DFT results

At the r2SCAN molecular dynamics level, the recoil ejection of Ge from the surface of p(2×2)-reconstructed clean Ge(100) with buckled dimers (kick along the outward normal to the Ge atom, which has 4 Ge-Ge bonds to the surface and lies 1.62 Å below the highest atom, 1.28 nm² cell at 0 K, one trajectory after a recoil of 9.06 eV) shows a peak retarding force on the recoiling germanium atom of 3.66 eV/Å, an outward normal displacement of Ge at peak force of 0.77 angstrom, an exit angle relative to the surface normal as the germanium breaks free of 49 deg, a lateral translational energy of Ge upon detachment from the surface of 0.35 eV, a kinetic energy Ek of the slab as the germanium atom comes free of the surface of 0.81 eV and a max atomic displacement (slab atoms, at the time of Ge escape) of 1.92 angstrom.